Formula & System & Functional & Remark & Result \\
\hline
an intermediate of the gas-phase oxidative addition RhH(CO)3 + H2 → RhH3(CO)3 & singlet, with both the old and the new bonds & ωB97X-D3(BJ) & - & distance between the two H atoms of the breaking bond 0.84 Å; Mayer bond index of the scissile H–H bond 0.69; separation of the rhodium and hydrogen atoms between which the reaction forms a bond 1.82 Å; Rh-H Mayer bond order (bond formed by the reaction) 0.31 \\
Mo((CH3)3CN)(N(CH3)2) adsorbed on Si-terminated tetragonal MoSi2(112) & - & rev-vdW-DF2 & - & shortest Mo–Si bond length between adsorbate and surface 2.52 Å; minimum Mo-Mo bond length between adsorbate and surface 3.26 Å; shortest N–Si bond length between adsorbate and surface 1.77 Å; maximum C–C bond distance in the adsorbate 1.54 Å; longest Mo–N bond in the adsorbed species 2.26 Å; longest C–N bond in the adsorbed species 1.48 Å \\
vacuum-separated ZrO$_2$ (111) slab containing 5 cation planes and constructed from the non-centrosymmetric orthorhombic structure (space group Pca2_1) & polar axis along c, 1 HF adsorbed on each surface per 46 Å² cell & LDA on r²SCAN+rVV10 geometries & not checked against measurements; it may have no barrier to the lower form; sensitive to the arrangement of H; only metastable & vacuum level of the positively polarized surface relative to the negatively polarized surface -1.36 eV \\
gas-phase addition Mo((CH3)3CN)2(N(CH3)2)2 + H2O → Mo((CH3)3CNH)((CH3)3CN)(N(CH3)2)2(OH) & - & transition-state theory with Eckart tunneling on r²SCAN-D4//ωB97X-D3(BJ) & not checked against measurements; may be far slower at low pressure & log₁₀ of the second-order rate constant (cm³ molecule⁻¹ s⁻¹) in the infinite-pressure limit at 100 °C -19.9; log₁₀ of the second-order rate constant (cm³ molecule⁻¹ s⁻¹) in the infinite-pressure limit at 200 °C -18.9; log₁₀ of the second-order rate constant (cm³ molecule⁻¹ s⁻¹) in the infinite-pressure limit at 300 °C -18.1; log₁₀ of the second-order rate constant (cm³ molecule⁻¹ s⁻¹) in the infinite-pressure limit at 400 °C -17.5 \\
an isolated pair of neutral Pd and Ir atoms & lowest electronic state found, classical scattering by the repulsive part of the potential, Pd striking Ir at rest, by laboratory energy & scalar-relativistic r²SCAN & not checked against measurements & nuclear contribution to the stopping cross section at 155 eV 361 eV Å²; nuclear contribution to the stopping cross section at 466 eV 725 eV Å²; nuclear contribution to the stopping cross section at 1554 eV 1440 eV Å²; nuclear contribution to the stopping cross section at 4661 eV 2470 eV Å² \\
Ru(CO)$_4$ on Ru(0001) & - & rev-vdW-DF2 & some starts fell apart, so it may be short-lived & change in zero-point energy upon adsorption -0.05 eV; adsorbate net charge from Bader charge analysis -1.27 e; ΔΦ upon adsorption (1 adsorbate per 1.02 nm²) 0.48 eV; highest-frequency harmonic mode of the adsorbate 1997 1/cm \\
InGaZnO$_4$ with an amorphous structure & Ga atom (bonded to 4 O at 1.84 to 1.86 Å), defect-free, melt-quenched sample 3 & HSE06 on r²SCAN geometries & such values missed their lab check; a learned potential made the glass; the sign means little, as η is near 1 & ⁷¹Ga quadrupole coupling C_Q (eQV_zz/h) 11.2 MHz \\
zinc oxide & N in an interstitial position, charge +2, spin 1/2, about Cs symmetry, nucleus: O with 1 N at 1.36 Å and 1 Zn at 2.04 Å, 1.36 Å from the atom with the most spin & r²SCAN on HSE06 geometries & this charge is never the stable one; in a test radical the isotropic part was over 25% off the all-electron value & isotropic hyperfine parameter a for ¹⁷O -25.8 MHz; b(¹⁷O) in A∥ = a + 2b -25.1 MHz \\
non-crystalline Al$_2$O$_3$ on the ($\bar{2}$01) plane of beta-phase Ga$_2$O$_3$ & O atom (bonded to 3 Al at 1.78 to 1.99 Å; 1.0 Å into the amorphous Al2O3 from the interface) in a stack & HSE06 ΔSCF & atoms' shifts narrowly missed their lab check; one small model of the interface; the glass has partly ordered; includes this model's interface dipole & O 1s binding energy shift with respect to the average peak position within the β-Ga$_2$O$_3$ 0.27 eV \\
amorphous 1:1:2 indium-gallium-zinc oxide & O atom (bonded to 2 In, 1 Ga and 1 Zn; 2.79 Å from the defect) at an O vacancy (charge 0; the missing O was bonded to 1 In, 1 Ga and 2 Zn; nearest metals Zn at 1.6 Å, In at 1.9 Å, Zn at 2.3 Å, Ga at 2.5 Å and Zn at 3.2 Å) & HSE06 on r²SCAN geometries & such values missed their lab check; a learned potential made the glass; it may ionize in a larger cell; includes a lasting rearrangement of the glass & ¹⁷O C_Q -4.51 MHz \\
silicon & N–Sn complex ($\mathrm{N_{i}}$–$\mathrm{Sn_{Si}}$), charge -1, atom: Sn with 4 Si at 2.55 to 2.61 Å, part of the defect & PBEsol ΔSCF on r²SCAN geometries & such values missed their lab check, which had only other elements; one k-point can split like atoms by about 0.3 eV & Sn 3d XPS chemical shift vs. Sn on the Si site (q = 0) -0.10 eV \\
aqueous reaction of H$_3$PO$_4$ with Hf(OH)$_3$-NHHf(OH)$_3$ (a model cluster for the oxidised surface of hafnium nitride) that breaks the Hf–N bond & extra explicit waters: 3, etchant: 1 M, path: new group binds to the metal first & ωB97M-V/SMD//B3LYP-D4 & this method missed its lab check; includes the metal's uptake of water; the metal may hold too few waters; forms with a further bridge, which can be much lower, were left out & ΔE$_{elec}$ of the reactant complex vs. separated reactants -235.4 kJ/mol; ΔE‡_el (separated reactants → TS1, Hf-O bond formation) -221.2 kJ/mol; ΔE$_{elec}$ (separated reactants → INT, bond intact, new metal-bound group other than H2O) -301.0 kJ/mol; electronic energy of the post-reaction complex with respect to the separated reactants -346.0 kJ/mol \\